DFT results

With HSE, we obtain for FeCo₃Pt in P2₁/m (+1.5% (001) biaxial strain) (remark: doubtful: the cells may be in different spin or electronic states, so their differences needn't come from the stated change) a net magnetization of 1.89 μ_B/atom. With BEEF-vdW, we obtain for CrCo₂PdN in P4/mmm a net magnetization of 1.01 μ_B/atom. Calculations on Mn₂FePd₆ in Fmmm ([100]–[010] shear strain: +3%) with WC (remark: not the ground state) yield a net magnetization of 1.37 μ_B/atom. Calculations on WCr₂PtC in P4/mmm (+0.5% (001) biaxial strain) with GGA-PBEsol yield a net magnetization of 0.00 μ_B/atom. Calculations on Fe₂Te₃O₁₂ in P2₁/c with r2SCAN+rVV10 (remark: not the ground state) yield a net magnetization of 0.59 μ_B/atom. Calculations on Mn3Co4Al in Cmmm with GGA-PBEsol yield a net magnetization of 1.50 μ_B/atom. Calculations on LiTi₂C in R3̄m with GGA-PBEsol yield a net magnetization of 0.15 μ_B/atom. Calculations on Cr₅Co₃ in Cmmm with mTASK (remark: doubtful) yield a net magnetization of 0.64 μ_B/atom. With r²SCAN, we obtain for Co₂Pd₃Fe in Pmm2 (uniaxial strain ∥ [001]: -1.5%, transverse dimensions constant) a net magnetization of 1.33 μ_B/atom. Calculations on Ti₃Ag₃Au in Cmmm (-0.8% (010) biaxial strain) with GGA-PBEsol yield a net magnetization of 0.08 μ_B/atom. With HISS, we obtain for Fe₃As in Pm3̄n a net magnetization of 2.24 μ_B/atom. With HSE, we obtain for Ag₄Co in Ibam a net magnetization of 0.42 μ_B/atom. With r²SCAN, we obtain for Mn₄CoNi₁₅ in P4/mmm a net magnetization of 1.32 μ_B/atom. Calculations on SnReSe₄ in P2/m with r2SCAN+rVV10 yield a net magnetization of 0.23 μ_B/atom. Calculations on Fe4CoRh in F-43m with TPSS yield a net magnetization of 1.92 μ_B/atom. Calculations on Mg₂GdAg in I4/mmm with r²SCAN yield a net magnetization of 0.00 μ_B/atom.